DFT results

According to HISS, the Cl_O defect in a-In-Zn-O (In/Zn = 1/2) (remark: a learned potential made the glass; not checked against measurements; the sites that gave a value needn't be typical) has a standard deviation over sites of the reaction energy of filling the O vacancy (from ½Cl2, charge +2 when empty and +1 when filled, Fermi level at the conduction band minimum) of 0.92 eV.